{"compound": "Na on Zr's site in amorphous Ni50Zr50", "system": "mean over sites", "method": "RPBE on r²SCAN geometries", "remark": "the same calculation in r2SCAN missed its lab check; a learned potential made the glass; only 1 site gave a value; sites were chosen for an easy hop of the host's atom", "Ea(vacancy hop) − Ea(Zr self-hop), from barrier difference minus vacancy binding [eV]": -0.25}
{"compound": "substitutional hafnium on an zirconium site in a-Cu50Zr50", "system": "unweighted average over sites", "method": "RPBE on r²SCAN geometries", "remark": "the same calculation in r2SCAN missed its lab check; a learned potential made the glass; only 1 site gave a value; sites were chosen for an easy hop of the host's atom", "Ea(vacancy hop) − Ea(Zr self-hop), from barrier difference minus vacancy binding [eV]": 0.19}
{"compound": "substitutional sodium on an zirconium site in a-Zr41Si11N48", "system": "unweighted average over sites", "method": "DFT-r2SCAN", "remark": "not checked against measurements; a learned potential made the glass; other atoms move most in some hops; some hops don't start from their lowest state; some hops differ from the host atom's; sites were chosen for an easy hop of the host's atom", "Ea(vacancy hop) − Ea(Zr self-hop), from barrier difference minus vacancy binding [eV]": -1.13}
{"compound": "substitutional gold on an zirconium site in a-Ru50Zr50", "system": "unweighted average over sites", "method": "RPBE on r²SCAN geometries", "remark": "the same calculation in r2SCAN missed its lab check; a learned potential made the glass; some hops end in hardly any well; only 1 site gave a value; sites were chosen for an easy hop of the host's atom", "Ea(vacancy hop) − Ea(Zr self-hop), from barrier difference minus vacancy binding [eV]": -0.02}